TaTiMn4B2 (Amm2), +2.4% uniaxial strain along [100], other dimensions held; DFT (r2SCAN) (remark: doubtful); magnetization M: 1.14 μB/atom
B2 LuZn (Pm-3m), -2.4% biaxial strain in the (001) plane, other dimensions held; DFT (r2SCAN); DOS near E_F (about ±0.2 eV): 0.657 states/eV per atom; ⟨v_F⟩: 4.922 10⁵ m/s; energy difference ΔE with respect to the unstrained lattice: 13.04 meV/atom; average in-plane normal stress (+ tensile, − compressive): -4.309 GPa
ordered Hg0.75Mg0.25S0.5Se0.5 (Cmm2); DFT (PBEsol); volume per atom: 26.4 Å^3/atom
LiCa2AgCl6 (R3), under biaxial strain of +2% in the (0001) plane, other dimensions fixed; r²SCANh; computed band-gap energy: 5.04 eV
TiVCSi (P-3m1); r²SCAN+rVV10; formation energy: -0.77 eV per atom
CoReS4 (Cmmm); DFT (r2SCAN); volume per atom: 16.7 Å^3/atom
Ru4CuAl3 (R-3m); DFT (r2SCAN); mass density: 8.678 g cm⁻³; mean nearest-neighbor separation: 2.557 Å; cell length a: 4.203 Å; c: 20.59 Å; avg. 1NN shell distance (Ru site): 2.688 Å
Ca2ScAuS6 (Fm-3m); PET-OMat-S (machine-learned potential); volume per atom: 22.9 Å^3/atom